Formula, Space group, Case, Theory, Remark, VBM depth below vacuum [eV]
ordered Cd0.5Hg0.5S(1 1 0), I-42d, 8.3 Å thick film, TASK, -, 6.0
Ga5N2P3, Imm2, "(100) surface, 7.1 Å film", HSE, -, 6.0
Bi4S5Se, C2/m, "(010) surface, 4.0 Å film", HSE12s, -, 6.1
Ca3InN3(0001), P6_3/m, 7.5 Å thick film, rMS-RPBEl, -, 3.8
ZrSSe, Pmn2_1, "two-dimensional (2D) nanosheet, 3-layer", HSE06+D3, doubtful, 6.5
KZn4P3(11-20), R-3m, 10.0 Å thick film, GGA-PBEsol, -, 4.2
Lu2ZrO5(0 0 1), Cmcm, 16.1 Å thick film, GGA-PBEsol, -, 4.5
RhSbSe4, -, two-dimensional (2D) nanosheet, HSE, -, 6.2
NaBi3O4Br2(1 1 0), Amm2, 5.9 Å thick film, N12, -, 4.8
LaPtBi(11-20), P6_3mc, 9.4 Å thick film, r²SCAN, -, 4.0
Al3AsSb2(1 0 0), I-4m2, 10.6 Å thick film, PBEsol+D3, -, 4.9
ordered In0.5Ga0.5Se, Imm2, "two-dimensional (2D) nanosheet, 2-layer", r²SCAN-L, -, 5.7
AgAlO2(1 1 0), I-42d, 5.2 Å thick film, HSE, -, 6.6
Cs2CuAuI6(1 0 0), I4/mmm, 16.1 Å thick film, vdW-DF2, -, 6.1
Nb3TeI7, P3m1, "two-dimensional (2D) nanosheet, 1 ML", HSE12s, doubtful, 5.3
Sn2Ge3Se2Te3, R3m, "(11-20) surface, 6.3 Å film", HSE, -, 5.1